| Compound | Space group | Case | Theory | Remark | Result |
|---|---|---|---|---|---|
| α-quartz silicon dioxide | - | magnesium–hydrogen defect pair (Mg_Si–Hᵢ), ground-state configuration in each charge state | hybrid DFT (HSE06) | the supercell may bias an open shell's anisotropy; not checked against measurements | formation energy sensitivity to equibiaxial tensile strain in the (001) plane for the defect with charge 0, ∂E_form/∂ε -152 meV/%; lowest slope of formation energy vs. tensile strain among defect orientations, uniaxial stress along [100], charge 0 -106 meV/%; maximum ∂E_form/∂ε over orientations, uniaxial tension along [100] with lateral relaxation, charge state 0 -14 meV/% |
| α-aluminum oxide | - | rhenium at the aluminum position, ground-state configuration in each charge state | DD-r²SCAN | the supercell may bias an open shell's anisotropy; not checked against measurements | biaxial strain coefficient of the formation energy ((001) plane, tensile strain positive) in charge state -1, Fermi energy at the valence-band maximum -371 meV/%; dE_f/dε for uniaxial stress ∥ [100] (ε > 0 in tension, q = -1, EF = E_VBM, min. over orientations) -134 meV/%; strain coefficient of the formation energy (tension positive) for uniaxial loading along [100] with free lateral relaxation, most positive over orientations, charge -1, Fermi level at EV -126 meV/% |
| MgO | Fm-3m | Ga on Mg's site next to Ti on Mg's site, in its lowest form at each charge | hybrid DFT (HSE06) | the supercell may bias an open shell's anisotropy; not checked against measurements | lower bound over defect orientations of the formation energy change per unit tensile biaxial strain in the (001) plane, charge +1, Fermi level at VBM -55 meV/%; max. slope of formation energy vs. (001) biaxial tensile strain across orientational variants of the defect, q = +1, EF = VBM -41 meV/%; dE_f/dε for uniaxial stress ∥ [110] (ε > 0 in tension, q = +1, EF = E_VBM, min. over orientations) -40 meV/%; strain coefficient of the formation energy (tension positive) for uniaxial loading along [110] with free lateral relaxation, most positive over orientations, charge +1, Fermi level at EV -13 meV/% |
| monoclinic hafnia | - | silicon–silicon defect pair (Si_Hf–Si_Hf), ground-state configuration in each charge state | hybrid DFT (HSE06) | the supercell may bias an open shell's anisotropy; not checked against measurements | biaxial strain coefficient of the formation energy ((001) plane, tensile strain positive) in charge state +1, Fermi energy at the valence-band maximum 129 meV/%; strain coefficient of the formation energy for uniaxial stress along [100], tension positive, charge state q = +1, EF = VBM -3 meV/% |
| tetragonal rutile stannic oxide | - | tantalum–zinc defect pair (Ta_Sn–Zn_Sn), ground-state configuration in each charge state | HSEsol | the supercell may bias an open shell's anisotropy; not checked against measurements | biaxial strain coefficient of the formation energy ((001) plane, tensile strain positive) in charge state +1, Fermi energy at the valence-band maximum -19 meV/%; dE_f/dε for uniaxial stress ∥ [100] (ε > 0 in tension, q = +1, EF = E_VBM, min. over orientations) -10 meV/%; strain coefficient of the formation energy (tension positive) for uniaxial loading along [100] with free lateral relaxation, most positive over orientations, charge +1, Fermi level at EV 2 meV/% |
| beta-Si3N4 | P63/m | C on N's site next to Ge on Si's site, in its lowest form at each charge | hybrid DFT (HSE06) | the supercell may bias an open shell's anisotropy; not checked against measurements | formation energy sensitivity to equibiaxial tensile strain in the (001) plane for the defect with charge 0, ∂E_form/∂ε -269 meV/%; lowest slope of formation energy vs. tensile strain among defect orientations, uniaxial stress along [100], charge 0 -84 meV/%; maximum ∂E_form/∂ε over orientations, uniaxial tension along [100] with lateral relaxation, charge state 0 -68 meV/% |
| cubic Y2O3 | Ia-3 | F on O's site next to Ge on Y's site, in its lowest form at each charge | hybrid DFT (HSE06) | the supercell may bias an open shell's anisotropy; not checked against measurements | lower bound over defect orientations of the formation energy change per unit tensile biaxial strain in the (001) plane, charge -1, Fermi level at VBM -101 meV/%; max. slope of formation energy vs. (001) biaxial tensile strain across orientational variants of the defect, q = -1, EF = VBM -44 meV/%; dE_f/dε for uniaxial stress ∥ [110] (ε > 0 in tension, q = -1, EF = E_VBM, min. over orientations) -61 meV/%; strain coefficient of the formation energy (tension positive) for uniaxial loading along [110] with free lateral relaxation, most positive over orientations, charge -1, Fermi level at EV 15 meV/% |
| cuprite (copper(I) oxide) | - | chlorine–magnesium defect pair (Cl_O–Mg_Cu), ground-state configuration in each charge state | hybrid DFT (HSE06) | the supercell may bias an open shell's anisotropy; not checked against measurements | lower bound over defect orientations of the formation energy change per unit tensile biaxial strain in the (001) plane, charge -1, Fermi level at VBM -104 meV/%; max. slope of formation energy vs. (001) biaxial tensile strain across orientational variants of the defect, q = -1, EF = VBM 83 meV/%; dE_f/dε for uniaxial stress ∥ [110] (ε > 0 in tension, q = -1, EF = E_VBM, min. over orientations) -60 meV/%; strain coefficient of the formation energy (tension positive) for uniaxial loading along [110] with free lateral relaxation, most positive over orientations, charge -1, Fermi level at EV 44 meV/% |
| cubic Sc2O3 | Ia-3 | F on O's site next to N on O's site, in its lowest form at each charge | hybrid DFT (HSE06) | the supercell may bias an open shell's anisotropy; not checked against measurements | lower bound over defect orientations of the formation energy change per unit tensile biaxial strain in the (001) plane, charge +1, Fermi level at VBM -64 meV/%; max. slope of formation energy vs. (001) biaxial tensile strain across orientational variants of the defect, q = +1, EF = VBM -22 meV/%; dE_f/dε for uniaxial stress ∥ [110] (ε > 0 in tension, q = +1, EF = E_VBM, min. over orientations) -36 meV/%; strain coefficient of the formation energy (tension positive) for uniaxial loading along [110] with free lateral relaxation, most positive over orientations, charge +1, Fermi level at EV -3 meV/% |
| cubic indium(III) oxide | - | zinc–vacancy defect pair (Zn_In–v_In), ground-state configuration in each charge state | DD-r²SCAN | the supercell may bias an open shell's anisotropy; not checked against measurements | lower bound over defect orientations of the formation energy change per unit tensile biaxial strain in the (001) plane, charge -1, Fermi level at VBM -19 meV/%; max. slope of formation energy vs. (001) biaxial tensile strain across orientational variants of the defect, q = -1, EF = VBM 60 meV/%; dE_f/dε for uniaxial stress ∥ [110] (ε > 0 in tension, q = -1, EF = E_VBM, min. over orientations) -46 meV/%; strain coefficient of the formation energy (tension positive) for uniaxial loading along [110] with free lateral relaxation, most positive over orientations, charge -1, Fermi level at EV 87 meV/% |
| ordered Hf₀.₅Zr₀.₅O₂ | Pc, monoclinic | aluminum–tungsten defect pair (Al_Hf–W_Hf), alloy with ordered site occupancies, energetically preferred defect structure taken separately for each charge | DD-r²SCAN | the supercell may bias an open shell's anisotropy; not checked against measurements | formation energy sensitivity to equibiaxial tensile strain in the (001) plane for the defect with charge 0, ∂E_form/∂ε 112 meV/%; strain derivative of the defect formation energy under uniaxial tension along [100], charge state 0 -1 meV/% |
| hafnium orthosilicate | I4₁/amd, tetragonal | boron–lanthanum defect pair (B_Si–La_Hf), ground-state configuration in each charge state | DD-r²SCAN | the supercell may bias an open shell's anisotropy; not checked against measurements | biaxial strain coefficient of the formation energy ((001) plane, tensile strain positive) in charge state -1, Fermi energy at the valence-band maximum -210 meV/%; dE_f/dε for uniaxial stress ∥ [100] (ε > 0 in tension, q = -1, EF = E_VBM, min. over orientations) -104 meV/%; strain coefficient of the formation energy (tension positive) for uniaxial loading along [100] with free lateral relaxation, most positive over orientations, charge -1, Fermi level at EV -95 meV/% |
| monoclinic ZrO2 | P21/c | N on O's site next to Y on Zr's site, in its lowest form at each charge | hybrid DFT (HSE06) | the supercell may bias an open shell's anisotropy; not checked against measurements | biaxial strain coefficient of the formation energy ((001) plane, tensile strain positive) in charge state +1, Fermi energy at the valence-band maximum -161 meV/%; strain coefficient of the formation energy for uniaxial stress along [100], tension positive, charge state q = +1, EF = VBM -72 meV/% |
| Si2N2O | Cmc21 | Sc on Si's site, in its lowest form at each charge | DFT (r2SCAN) | the supercell may bias an open shell's anisotropy; not checked against measurements | biaxial strain coefficient of the formation energy ((001) plane, tensile strain positive) in charge state +1, Fermi energy at the valence-band maximum -174 meV/%; strain coefficient of the formation energy for uniaxial stress along [100], tension positive, charge state q = +1, EF = VBM -116 meV/% |
| monoclinic gallium(III) oxide | - | iron–magnesium defect pair (Fe_Ga–Mg_Ga), ground-state configuration in each charge state | DD-r²SCAN | the supercell may bias an open shell's anisotropy; not checked against measurements | biaxial strain coefficient of the formation energy ((001) plane, tensile strain positive) in charge state +1, Fermi energy at the valence-band maximum 21 meV/%; strain coefficient of the formation energy for uniaxial stress along [100], tension positive, charge state q = +1, EF = VBM 15 meV/% |
| CaF2 | Fm-3m | Na on Ca's site next to interstitial F, in its lowest form at each charge | DFT (r2SCAN) | the supercell may bias an open shell's anisotropy; not checked against measurements | lower bound over defect orientations of the formation energy change per unit tensile biaxial strain in the (001) plane, charge +1, Fermi level at VBM -162 meV/%; max. slope of formation energy vs. (001) biaxial tensile strain across orientational variants of the defect, q = +1, EF = VBM -86 meV/%; dE_f/dε for uniaxial stress ∥ [110] (ε > 0 in tension, q = +1, EF = E_VBM, min. over orientations) -43 meV/%; strain coefficient of the formation energy (tension positive) for uniaxial loading along [110] with free lateral relaxation, most positive over orientations, charge +1, Fermi level at EV -23 meV/% |
| zircon-type ZrSiO₄ | - | aluminum–phosphorus defect pair (Al_Si–P_Si), ground-state configuration in each charge state | hybrid DFT (HSE06) | the supercell may bias an open shell's anisotropy; not checked against measurements | biaxial strain coefficient of the formation energy ((001) plane, tensile strain positive) in charge state +1, Fermi energy at the valence-band maximum -48 meV/%; dE_f/dε for uniaxial stress ∥ [100] (ε > 0 in tension, q = +1, EF = E_VBM, min. over orientations) -57 meV/%; strain coefficient of the formation energy (tension positive) for uniaxial loading along [100] with free lateral relaxation, most positive over orientations, charge +1, Fermi level at EV 12 meV/% |